First-principles data

Compound	Symmetry	System	Functional	VBM depth below vacuum [eV]
Li2TlCl3(010) surface	Immm, No. 71	slab thickness = 7.7 Å	r2SCAN+SOC	6.51